Calculated properties

We ran r²SCAN on LiZnSeCl [R3m, #160] and found that its volume is 22.2 Å³ per atom.

When L21 TiRu₂Ga is calculated with r2SCAN+SOC, the density of states within about 0.2 eV of the Fermi level is 0.821 states/eV per atom.

When GaAlBP₃ [P3m1, #156] ((0001)-plane biaxial strain: +1.5%) is calculated with r²SCAN, the energy relative to the unstrained cell is 5.087 meV/atom and the mean in-plane stress, positive in tension is 3.063 GPa.

We ran HSE06 on SrMgAg₅ [I-4m2, #119] and found that its calculated band gap is 0.00 eV.

When Sr4TeSe3 [R-3m] is calculated with r2SCAN+D4, the electron effective mass is 0.38 electron masses.

We ran PET-MAD-S 1.6+D3(BJ) (machine-learned potential) on Cs4CuBr3 [Cmmm] and found that its volume is 47.4 Å³ per atom.

We ran PBEsol on Mg₂Zn₂S₃Se [P3m1, #156] (+1% [11-20] uniaxial strain) and found that its energy relative to the unstrained cell is 0.427 meV/atom and its uniaxial stress, positive in tension is 0.628 GPa.

When BaSr3H4N4 [Imm2] is calculated with PBEsol, the volume is 15.4 Å³ per atom.